At the harmonic transition-state theory on rev-vdW-DF2 level, the reaction Cu(dmap)2* + H* → Cu(dmap)* + Hdmap* on Al/Cu-terminated θ-CuAl2(101) (Hdmap: 1-dimethylamino-2-propanol, dmap: 1-dimethylamino-2-propoxide) (remark: this method missed its lab check on barriers; the barrier may be far too high, as the path may not begin at the reactant's lowest pose; only an estimate, as no saddle converged) shows a log10 of the reverse rate constant in s⁻¹ at 300 °C, per site at unit coverages of 3.9.
At the harmonic transition-state theory on RPBE//rev-vdW-DF2 level, the step SiHCl$_{3}$* → SiHCl$_{2}$* + Cl* on Cp-precovered CoSi(100) (Co/Si termination, 1.9 Cp nm⁻²) (surface cell area 1.56 nm²) (remark: DFT didn't follow the whole path) shows a log10 of the reverse rate constant in s⁻¹ at 300 °C, per site at unit coverages of 0.0.
At the harmonic transition-state theory on RPBE//rev-vdW-DF2 level, Cl loss from adsorbed CoCl$_{2}$ to give CoCl* and Cl* on the Al/Co termination of CoAl(110) after preadsorption of 5.5 C$_{2}$H$_{5}$/nm² (surface cell area 0.91 nm²) (remark: the program warned about an electronic state; the layer rearranges into a higher form than its reference, and a lower one may exist; the saddle has no imaginary mode on a rigid slab; the search may have missed a lower arrangement of the layer) shows a log10 of the reverse rate constant in s⁻¹ at 300 °C, per site at unit coverages of 5.3.
According to harmonic transition-state theory on rev-vdW-DF2, the reaction Ni(tmeda)Cl* + Al(C2H5)3Cl* → Ni(tmeda)(C2H5)Cl* + Al(C2H5)2Cl* on Al-terminated NiAl(100) (tmeda: tetramethylethylenediamine) (remark: this method missed its lab check on barriers; a bond is so stretched that an adsorbate may be little more than its pieces; a pose with a barely broken bond is lower; close to its periodic image, so may depend on the cell's size; a much lower path may exist; only an estimate, as no saddle converged; further bonds break past the saddle) has a log10 of the reverse rate constant in s⁻¹ at 300 °C, per site at unit coverages of 1.6.
At the harmonic transition-state theory on rev-vdW-DF2 level, the reaction H2O2* → OOH* + H* on Rh(111) precovered with 11.9 O per nm² (1.01 nm² cell) (remark: this method missed its lab check on clean surfaces' barriers; the layer rearranges into a higher form than its reference, and a lower one may exist; an adsorbed state may be short-lived) shows a log10 of the reverse rate constant in s⁻¹ at 300 °C, per site at unit coverages of 12.9.
According to harmonic transition-state theory on optB88-vdW//rev-vdW-DF2, SiH$_{4}$* → SiH$_{3}$* + H* on TaSi$_{2}$(10$\bar{1}$2), Si-terminated, 3.9 N(CH$_{3}$)$_{2}$ nm⁻² precoverage (surface cell area 1.53 nm²) (remark: the same calculation in rev-vdW-DF2 missed its lab check on clean surfaces' barriers; the surface itself rearranges; the layer rearranges into a higher form than its reference, and a lower one may exist) has a log10 of the reverse rate constant in s⁻¹ at 300 °C, per site at unit coverages of 7.8.
According to harmonic transition-state theory on RPBE//rev-vdW-DF2, the reaction MoCp2Cl2* + Zn* → MoCp2Cl* + ZnCl* on Mo(110) (remark: an adsorbate's ring lies on the surface, and has nearly left its metal; the barrier may be far too high, as the path may not begin at the reactant's lowest pose; DFT didn't follow the whole path) has a log10 of the reverse rate constant in s⁻¹ at 300 °C, per site at unit coverages of -16.2.
According to harmonic transition-state theory on r2SCAN+rVV10//rev-vdW-DF2, the elementary step CHCCHCC* → CHCC* + CHC* over the Al/Ir termination of IrAl(110) after deposition of 15.6 Al atoms per nm² (surface cell area 1.02 nm²) (remark: the same calculation in rev-vdW-DF2 missed its lab check on clean surfaces' barriers; the surface itself rearranges; the barrier may be too high, as the path starts above the reactants' lowest state; the products may have a lower form, or attract) has a log10 of the reverse rate constant in s⁻¹ at 300 °C, per site at unit coverages of 7.3.
According to harmonic transition-state theory on optB88-vdW//rev-vdW-DF2, the surface reaction CH$_{3}$C(CH$_{2}$)(CH$_{3}$)N(a) → CH$_{3}$C(CH$_{2}$)CH$_{3}$(a) + N(a) on the Si termination of Mo$_{3}$Si(110) in the presence of 14.8 preadsorbed Si atoms per nm² (surface cell area 1.35 nm²) (remark: the same calculation in rev-vdW-DF2 missed its lab check on clean surfaces' barriers; the surface itself rearranges; the layer rearranges into a higher form than its reference, and a lower one may exist; an adsorbed state may be short-lived; the layer rearranges into a lower form than its reference; the layer has a lower arrangement that the search missed; the barrier may be too low, as DFT didn't follow the whole path) has a log10 of the reverse rate constant in s⁻¹ at 300 °C, per site at unit coverages of 2.8.
According to harmonic transition-state theory on optB88-vdW//rev-vdW-DF2, the reaction AlH2(acac)* → AlH(acac)* + H* on Al-terminated Ni2Al3(10-11) (acac: acetylacetonate) (remark: the same calculation in rev-vdW-DF2 missed its lab check on barriers) has a log10 of the reverse rate constant in s⁻¹ at 300 °C, per site at unit coverages of 9.1 and a log10 of the reaction probability per gas-surface collision at 300 °C of 0.0.
At the harmonic transition-state theory on rev-vdW-DF2 level, breakdown of RuH(PF$_{3}$) already adsorbed on Al/Ru-terminated RuAl(110) into RuH* and PF$_{3}$* (remark: this method missed its lab check on barriers; the saddle has no imaginary mode on a rigid slab) shows a log10 of the reverse rate constant in s⁻¹ at 300 °C, per site at unit coverages of 12.1.
At the harmonic transition-state theory on rev-vdW-DF2 level, the reaction Al(CH3CH(CH2)CH3)2(Cp)* → Al(CH3CH(CH2)CH3)(Cp)* + CH3CH(CH2)CH3* on Al/Cu-terminated η2-CuAl(001) (axes b < c < a) (remark: this method missed its lab check on barriers) shows a log10 of the reverse rate constant in s⁻¹ at 300 °C, per site at unit coverages of 8.6 and a log10 of the reaction probability per gas-surface collision at 300 °C of 0.0.
According to harmonic transition-state theory on rev-vdW-DF2, the reaction Ru(C2H5)Cp(CO)2* → Ru(CH3CH)Cp(CO)2* + H* on Ru(10-11) (remark: this method missed its lab check on barriers; an adsorbate's ring lies on the surface, and has nearly left its metal; the barrier may be far too high, as the path may not begin at the reactant's lowest pose) has a log10 of the reverse rate constant in s⁻¹ at 300 °C, per site at unit coverages of -3.5.
According to harmonic transition-state theory on r2SCAN+rVV10//rev-vdW-DF2, the reaction SiH3CH3* → CH3* + SiH3* on Ni/Si-terminated NiSi(111) precovered with 1.9 dmap per nm² (1.54 nm² cell, dmap: 1-dimethylamino-2-propoxide) (remark: the same calculation in rev-vdW-DF2 missed its lab check on clean surfaces' barriers; the layer has a lower arrangement that the search missed; a lower path, on which other bonds change too, may exist) has a log10 of the reverse rate constant in s⁻¹ at 300 °C, per site at unit coverages of -13.3 and a base-10 logarithm of the reaction probability per incident gas molecule at 300 °C, if not blocked by the layer of -15.3.
According to harmonic transition-state theory on optB88-vdW//rev-vdW-DF2, the reaction SiH3F* → SiH3* + F* on Co/Si-terminated CoSi2(110) (remark: the same calculation in rev-vdW-DF2 missed its lab check on barriers; it probably has a faster way to split; only an estimate, as no saddle converged; a reactant or product has no intact minimum) has a log10 of the reverse rate constant in s⁻¹ at 300 °C, per site at unit coverages of 6.6.
According to harmonic transition-state theory on RPBE//rev-vdW-DF2, the reaction CH3C(C)O* → CH3CC* + O* on Si-terminated MnP-type RhSi(011) (axes b < a < c) precovered with 15.2 Si per nm² (1.58 nm² cell) (remark: the barrier may be too high, as the path starts above the reactants' lowest state; the surface itself rearranges) has a log10 of the reverse rate constant in s⁻¹ at 300 °C, per site at unit coverages of -4.4.
At the harmonic transition-state theory on RPBE//rev-vdW-DF2 level, the conversion of adsorbed BH$_{3}$ and adsorbed fluorine into adsorbed BH$_{2}$ and adsorbed HF on Pt(111) (remark: only an estimate, as no saddle converged) shows a log10 of the reverse rate constant in s⁻¹ at 300 °C, per site at unit coverages of 3.4.
At the harmonic transition-state theory on optB88-vdW//rev-vdW-DF2 level, the surface reaction between Zn(C$_{2}$H$_{5}$)$_{2}$* and WOF$_{4}$* giving Zn(C$_{2}$H$_{5}$)$_{2}$F* and WOF$_{3}$* on tungsten (110) (remark: the same calculation in rev-vdW-DF2 missed its lab check on barriers; an adsorbate has partly split; only an estimate, as no saddle converged; further bonds break past the saddle) shows a log10 of the reverse rate constant in s⁻¹ at 300 °C, per site at unit coverages of -11.5.
According to harmonic transition-state theory on rev-vdW-DF2, the reaction Cu(hfac)(cod)* + O* → Cu(cyclo[CH2CH2CHCHCH2CHCHCH])(hfac)* + OH* on Cu(111) (cod: 1,5-cyclooctadiene, hfac: hexafluoroacetylacetonate) (remark: this method missed its lab check on barriers) has a log10 of the reverse rate constant in s⁻¹ at 300 °C, per site at unit coverages of 6.8.
According to harmonic transition-state theory on r2SCAN+rVV10//rev-vdW-DF2, the conversion of adsorbed H$_{2}$O and adsorbed fluorine into adsorbed HF and adsorbed OH on Ir(100) (remark: the same calculation in rev-vdW-DF2 missed its lab check on barriers; a lower minimum than the products' lies just after the saddle) has a log10 of the reverse rate constant in s⁻¹ at 300 °C, per site at unit coverages of 12.3.
According to harmonic transition-state theory on RPBE//rev-vdW-DF2, the reaction MoH2(cyclo[CCHCHCHCH])(Cp)* → MoH2(Cp)* + cyclo[CCHCHCHCH]* on Mo/N-terminated β-Mo2N(001) has a log10 of the reverse rate constant in s⁻¹ at 300 °C, per site at unit coverages of 8.3.
According to harmonic transition-state theory on optB88-vdW//rev-vdW-DF2, *MoCl$_{4}$ → *MoCl$_{3}$ + *Cl on Mo$_{5}$Si$_{3}$(110) (Si-terminated) (remark: the same calculation in rev-vdW-DF2 missed its lab check on barriers; the path may not begin at the reactant's pose; it probably has a faster way to split) has a log10 of the reverse rate constant in s⁻¹ at 300 °C, per site at unit coverages of 0.3 and a log10 of the reaction probability per gas-surface collision at 300 °C of 0.0.